[HSE06] Ba4SbTe2I (space group I4/mmm): calculated direct band gap = 1.278 eV
[HISS] rhombohedral Zn3InAlS6 (space group R3m, No. 160): calculated direct band gap = 0.887 eV
[HSE06+D3] orthorhombic SiSe2 (space group Ibam, No. 72), under 6 GPa pressure: calculated direct band gap = 2.607 eV
[optB88-vdW] triclinic Sr4ZrPb3O12 (space group P-1, No. 2), (010)-plane biaxial strain: -0.8%: calculated direct band gap = 1.569 eV
[HSE06] InPbI2Br (space group Cm): calculated direct band gap = 2.162 eV
[GW (G0W0 from r2SCAN)] trigonal Al6P2AsSb3 (space group P3m1, No. 156), lattice fixed to that of Ga6P2AsSb3: calculated direct band gap = 1.403 eV
[SCAN+rVV10] trigonal Lu2O2Te (space group P-3m1, No. 164), (10-10)-plane biaxial strain: +1%: calculated direct band gap = 0.459 eV
[HSE06+D3(BJ)] trigonal AsSeBr (space group P3m1, No. 156): calculated direct band gap = 1.590 eV, mh* (harmonic average over directions) = 0.705 mₑ
[TASK] Sr2AlAsO6 (space group Fm-3m), +2% uniaxial strain along [111], other dimensions held: calculated direct band gap = 2.837 eV
[rVV10] monoclinic ClF (space group P21/c, No. 14), under 3 GPa pressure: calculated direct band gap = 1.541 eV
[PBEsol] MgZnSeS (space group P1), +2.4% biaxial strain in the (001) plane, other dimensions held: calculated direct band gap = 1.662 eV
[evGW0@r2SCAN] TlInTe2 (space group I-4m2): calculated direct band gap = 1.530 eV
[B3PW91] β-WSi2, (10-10)-plane biaxial strain: +2%: calculated direct band gap = 1.448 eV
[PBE0] rhombohedral Pb4ZnS2Te3 (space group R3m, No. 160): calculated direct band gap = 2.462 eV
[PBEsol+D3(BJ)] In2GaN3 (space group P-3m1), at 20 GPa: calculated direct band gap = 1.279 eV
[LDA] Na2InSbI6 (space group R3): calculated direct band gap = 1.396 eV
[HLE16] tetragonal CsBaP (space group P4/nmm, No. 129): calculated direct band gap = 2.092 eV
[HSE06+D3(BJ)] rhombohedral ordered Zr0.75Ti0.25S2 (space group R-3m, No. 166), under 4 GPa pressure: calculated direct band gap = 0.732 eV
[HSEsol] tetragonal ordered Sr0.5Ca0.5O (space group I41/amd, No. 141): calculated direct band gap = 4.919 eV
[PBEsol] tetragonal HfGeN2O (space group I4mm, No. 107) (remark: doubtful: the gap is so narrow that the bands may be crossed or inverted): calculated direct band gap = 0.865 eV
[TASK] GeSi3O8 (space group Cmmm): calculated direct band gap = 5.850 eV
[DD-r2SCANH] tetragonal LaBiO4 (space group I41/a, No. 88): calculated direct band gap = 3.338 eV
[LDA] rhombohedral MgCaO2 (space group R-3m, No. 166), (0001)-plane biaxial strain: -1.6%: calculated direct band gap = 4.805 eV
[LDA] tetragonal LuSi2NbO8 (space group I-4m2, No. 119): calculated direct band gap = 3.039 eV
[HSE06] SrRh2P2 (space group P3221): calculated direct band gap = 0.648 eV
[r2SCAN] monoclinic K2HOCl (space group P21/m, No. 11), ε = +2% along [001], all other strain components zero: calculated direct band gap = 4.433 eV
[HSE12s] trigonal InGa5Sb6 (space group P3m1, No. 156), (10-10)-plane biaxial strain: -1%: calculated direct band gap = 0.366 eV, strain energy Es = 2.238 meV/atom, average in-plane stress (tensile positive) = -1.218 GPa
[LDA] rhombohedral ordered MgS0.8Te0.2 (space group R3m, No. 160): calculated direct band gap = 1.215 eV
[r2SCAN] trigonal NaAgPtBr6 (space group P312, No. 149): calculated direct band gap = 1.034 eV
[optB88-vdW] tetragonal ordered Sr0.8Ba0.2S (space group I4/mmm, No. 139): calculated direct band gap = 2.339 eV
[optB88-vdW] trigonal Zr3S2Se4 (space group P3m1, No. 156): calculated direct band gap = 0.906 eV
[r2SCAN0] rhombohedral InAl5N6 (space group R3, No. 146): calculated direct band gap = 5.320 eV